DFT results

Compound & Symmetry & Case & Theory & Remark & Formation energy [eV/atom] & expt. \\
\hline
Sc$_{5}$Ni$_{4}$Zn & P4/mmm, no. 123 & - & SevenNet-0 (machine-learned potential) & - & -0.51 & - \\
CaSnO3 & Cmcm & - & mBEEF & doubtful: it includes the strain energy of another functional's geometry & -2.46 & - \\
MnPd$_{4}$ & I4/m, no. 87 & - & PET-OMat-S (machine-learned potential) & not the ground state & -0.19 & - \\
Cs2PbSnGeTe4 & Cm & - & r2SCAN-L & doubtful: it includes the strain energy of another functional's geometry & -0.66 & - \\
Ca$_{3}$N$_{2}$ & P-3m1, no. 164 & - & r2SCAN & - & -0.87 & Ca3N2 (Ia-3): formation enthalpy -431 kJ/mol (298 K) \\
Hf$_{2}$ZrSeTe$_{5}$ & P3m1, no. 156 & - & r2SCAN+D3(BJ)-ATM & - & -1.10 & - \\
MnPdNiGa & I-4m2, no. 119 & - & PET-OMat-S (machine-learned potential) & - & -0.36 & - \\
Ba$_{2}$AuCu & Fm-3m, no. 225 & - & PBEsol & - & -0.27 & - \\
Pd7SnP2Te2 & I4/mmm & - & LDA & doubtful: it includes the strain energy of another functional's geometry & -0.47 & - \\
ordered Ge$_{2.5}$Si$_{1.5}$C & Imm2, no. 44 & - & mBEEF & doubtful: it includes the strain energy of another functional's geometry & 0.38 & - \\
RhClI$_{2}$ & C2/m, no. 12 & - & rVV10 & - & -0.71 & - \\
Mo$_{3}$S$_{2}$Se$_{4}$ & Cm, no. 8 & nanosheet, 1 monolayer & r2SCAN+D3(BJ) & - & -0.77 & - \\
Nb5Mo4Al & P4/mmm & - & PBEsol & - & -0.14 & - \\
LaNiCuGa & R3m, no. 160 & - & MS-B86bl & doubtful: it includes the strain energy of another functional's geometry & -0.44 & - \\
Cs$_{2}$AgCoI$_{6}$ & P-3m1, no. 164 & - & SevenNet-l3i5+D3(BJ) (machine-learned potential) & - & -0.95 & - \\
RbAlS$_{2}$ & Ama2, no. 40 & - & r2SCAN+SOC & doubtful: it includes the strain energy of another functional's geometry & -1.51 & - \\
LuAlH$_{6}$ & Fm-3m, no. 225 & - & r2SCAN+D4 & doubtful: it includes the strain energy of another functional's geometry & -0.18 & - \\
Sr$_{2}$ScBiO$_{6}$ & R-3, no. 148 & - & SevenNet-l3i5+D3(BJ) (machine-learned potential) & - & -2.54 & - \\
CsRbOsO$_{4}$ & I-4, no. 82 & - & LDA & doubtful: it includes the strain energy of another functional's geometry & -1.52 & - \\
SbAsTe$_{3}$ & Pnma, no. 62 & - & r2SCAN+D3(BJ) & - & -0.05 & - \\
Co3CuAl4 & P4/mmm & - & HSE06 & doubtful: it includes the strain energy of another functional's geometry & -0.39 & - \\
La3Y5Bi4As2Te2 & Cm & - & r2SCAN & - & -1.46 & - \\
TiAg$_{2}$Al & P4/mmm, no. 123 & - & r2SCAN+rVV10 & doubtful: it includes the strain energy of another functional's geometry & -0.03 & - \\
NbVC & C2/m, no. 12 & - & PBEsol & - & -0.46 & - \\